Calculated properties

compound & space group & method & result \\
\hline
B4As3P & P-43m & AM05 & hole effective mass (harmonic mean over directions) 0.250 m_0; modulus of rigidity (Hill average) 136.2 GPa; Young's modulus (Voigt–Reuss–Hill average) 312.2 GPa; highest zone-center phonon frequency of the computed cell 749.5 1/cm; mixing enthalpy with respect to F-43m BP and F-43m BAs 10.82 meV atom⁻¹; polycrystalline Poisson's ratio ν (Hill average) 0.146 \\
SnPtY & P63mc & SevenNet-l3i5 (machine-learned potential) & atomic volume 22.6 A^3/atom \\